compound; symmetry; case; functional; calculated energy gap [eV]
InAlCO; P3m1; (11-20) slab, 6.8 Å thick layer; PBEsol; 0.00